Calculated properties

rock-salt VC (Fm-3m), -1.6% biaxial strain in the (001) plane; GGA-PBEsol; crystal density: 6.094 g/cm^3; average nearest-neighbor distance ⟨dNN⟩: 2.031 Å; minimum first-shell coordination distance d_min of C: 2.031 Å; maximum first-shell C–neighbour separation r_max: 2.078 Å; out-of-plane strain ε⊥ for the (001) orientation: 0.670 % [experimental value: unstrained VC (Fm-3m): density = 5700 kg/m³]
K2PbBrF6 (Fm-3m); r²SCAN; crystal density: 3.538 g/cm^3; average nearest-neighbor distance ⟨dNN⟩: 2.419 Å; lattice parameter along the a axis: 9.655 Å; average distance from the Br site to its 6 nearest neighbors: 2.743 Å